Within r2SCAN meta-GGA, Al7 Ca2 Zn1 [P4̄m2, no. 115] is found to have a ΔEf of -0.24 eV atom⁻¹.